Computed values

formula; space group; functional; average hole effective mass (HSE06) [m_0]
Ba3Cd2As2F4; I4/mmm; HSE06 with spin-orbit coupling where it matters, averaged at 300 K, over all directions; 0.55
MgInF3; Pm-3m; HSE06 with spin-orbit coupling where it matters, averaged at 300 K; 1.38